Computed values

HfGa2 in P6/mmm, No. 191 by rev-vdW-DF2 => density of states N(E) averaged over approximately E_F ± 0.2 eV 0.170 states/eV per atom, mean Fermi velocity ⟨v_F⟩ 4.950 10⁵ m/s
Al4SiGe3P4 in Cm, No. 8 by PBEsol => ΔE_f -0.32 eV atom⁻¹
Ca6S5Se in C2/m, No. 12, at 4 gigapascals by LDA => calculated min. direct gap 2.653 eV
RbIrF6 in R-3m, No. 166 by PBEsol (remark: without LO-TO splitting) => highest optical phonon frequency at Γ 649 1/cm